GeSiO4 [Cmmm], (010) surface, 6.1 Å film; PBE0@PBE; EA 4.58 eV